Simulation summary

With B3LYP-D4/C-PCM, we obtain for the third transition state in the aqueous cleavage of the Si-N bond of Si(OSiH3)(NH2)2-NHSiH3 (a cluster model of silicon oxynitride) by HF2⁻ (3 further explicit waters, etchant at 1 mol/L, associative path; at this point: H transfer) a Si-N distance (bond to the leaving group) of 1.994 Å and a magnitude of the imaginary frequency of 790 cm-1. With r2SCAN + spin-orbit coupling, we obtain for Sr2N (space group R-3m) (r2SCAN structure) (remark: without dispersion, so weakly bound layers or chains may lie too far apart) a ballistic conductance per area (across the (0001) plane) of 0.0732 ×10¹⁵ S/m², a ballistic conductance per area (across the (10-10) plane) of 0.249 ×10¹⁵ S/m², a ballistic conductance per area (across the (11-20) plane) of 0.250 ×10¹⁵ S/m² and a ballistic conductance per area (across the (10-11) plane) of 0.247 ×10¹⁵ S/m². With rev-vdW-DF2, we obtain for atomic O adsorbed on Ru(0001) precovered with 0.6 cymene per nm² (1.59 nm² cell, cymene: p-cymene) (remark: this method missed its lab check on clean surfaces; the clean surface's cell may differ in width) a change in adsorption energy from the clean surface (positive if weaker) of -0.07 eV. With DFT-r2SCAN, we obtain for a Zn atom (bonded to 4 O; 3.07 Å from the defect) at interstitial H (charge +1; as a hydroxyl; nearest metals Zn at 2.5 Å, Zn at 2.5 Å, In at 2.7 Å, In at 2.9 Å and Zn at 3.1 Å) in amorphous In-Zn oxide (In:Zn = 1:2) (remark: such values missed their lab check; a learned potential made the glass; includes a lasting rearrangement of the glass) a quadrupole coupling C_Q of ⁶⁷Zn of -10.8 MHz and a field-gradient asymmetry η of 0.69. With a collision-limit estimate on ωB97M-V//PBE0-D3(BJ), we obtain for the gas-phase reaction Lu(NEt2)3 → Lu(NEt2)2 + NEt2 (remark: not checked against measurements) a log10 of an upper bound on the high-pressure rate constant in s⁻¹ (200 °C) of -19.5, a log10 of an upper bound on the high-pressure rate constant in s⁻¹ (300 °C) of -12.5 and a log10 of an upper bound on the high-pressure rate constant in s⁻¹ (400 °C) of -7.6. With r2SCAN+rVV10, we obtain for a single Ru adatom on Cu(110) (remark: this method missed its lab check on metal adatoms; the adatom is metastable, as it's lower once it enters or rearranges the surface) an adsorption energy from the free atom (negative if bound) of -4.434 eV. With B2GP-PLYP-D3(BJ)//ωB97X-D3(BJ), we obtain for dissociative electron ionisation of an isolated GeH3(NiPr2) molecule into GeH3⁺, neutral NiPr2 and 2 outgoing electrons (remark: not checked against measurements) a thermochemical threshold energy at 0 K of 10.90 eV. With HSE06 ΔSCF on r2SCAN+rVV10 geometries, we obtain for a surface O atom (bonded to H and Al, and to Ta of the adsorbate; 0.6 Å below the adsorbate-free surface's top heavy atom) beside reacted Ta(NMe2)5 (turned into C10H31N5Ta (with H from the slab, on O)) on a-Al2O3 functionalized with OH at 7.2 groups/nm² (coverage 0.45 per nm²) (remark: its lab check passed, but had no case like this; one small patch, and a learned potential made the glass; the surface is metastable, as it has a lower form; other products may be lower) a core-level O 1s binding energy (from the vacuum level of the adsorbate-free surface, calibrated to one measured line) of 536.80 eV and a core-level O 1s binding-energy shift (relative to the substrate's own line) of 0.81 eV. With scalar-relativistic Hartree-Fock, we obtain for the Ne + Sn system (two neutral atoms in free space) (lowest electronic state found, head-on collision, by centre-of-mass energy) (remark: not checked against measurements) a distance of closest approach (at 1000 eV) of 0.4988 Å and a distance of closest approach (at 3000 eV) of 0.3287 Å. With r2SCAN + Boltzmann transport, we obtain for O-adsorbed Si-terminated NiSi2(111) surface of the fluorite phase, 1 O atom per cell (cut with its top layer 0.78 Å above the next (Ni) layer, 151 Å² surface cell) (remark: this method missed its lab check on pure metals) a diffuseness 1 - p of electron scattering (share of drift momentum lost, 0 if specular) of 0.518, an added resistivity times thickness per surface of a thick film of 15.72 μΩ cm nm, a diffuse-scattering cross-section per defect of 3.5 Å² and a rise in resistivity times thickness over the clean surface's, scaled to one defect per nm² of 1.05 μΩ cm nm. With scalar-relativistic r2SCAN, we obtain for an isolated pair of neutral Se and Rb atoms (lowest electronic state found, relative to the separate atoms) (remark: not checked against measurements) an interaction energy (2.2 Å apart) of -0.262 eV and an interaction energy (2.4 Å apart) of -1.546 eV. Calculations on MnP-type NiSi (space group Pnma) with RPBE (remark: not checked against measurements) yield a Fermi surface area summed over both spins of 24.3 Å⁻², a mean Fermi velocity of 7.00 ×10⁵ m/s and a density of states at the Fermi level of 0.281 states/(eV atom). Calculations on an O vacancy near the interface of HfO2/SiO2 on Si(001) (2.6 Å into the amorphous SiO2 from interface 4, the lower (001) face of Si against SiO2, at a site bonded to 2 Si) with TASK (remark: one site in one model; shallow levels aren't counted; includes a wider rearrangement of the stack) yield a stable charge across the gap of Si of 0.00 e. With HISS, we obtain for O-site N in amorphous Ga-Zn mixed oxide ([Ga]:[Zn] = 1:2) (at an O site originally bonded to Ga at 1.92 Å, Zn at 1.96 Å, Zn at 1.99 Å, Zn at 2.09 Å) (remark: a learned potential made the glass; not checked against measurements, and a related check on crystals missed; one site in one model) a transition level below conduction band (+1/-1) of 1.80 eV and a transition level above valence band (+1/-1) of 1.65 eV. Calculations on *SiHI → *SiI + *H on NbSi2(10-12) (Si-terminated) with RPBE//rev-vdW-DF2 (remark: not checked against measurements; a pose with a barely broken bond is lower) yield a reaction energy (each species adsorbed separately) of -0.45 eV. With scalar-relativistic MP2, we obtain for the S + Pb system (two neutral atoms in free space) (lowest electronic state found, head-on collision, by centre-of-mass energy) (remark: not checked against measurements) a distance of closest approach (at 300 eV) of 0.855 Å, a distance of closest approach (at 1000 eV) of 0.614 Å and a distance of closest approach (at 3000 eV) of 0.4281 Å.